First-principles data

## CaRhSiN [P4/nmm], neutral Si vacancy, 32-atom cell
HISS results
density of states within about 0.4 eV of the Fermi energy: 0.080 states/eV per atom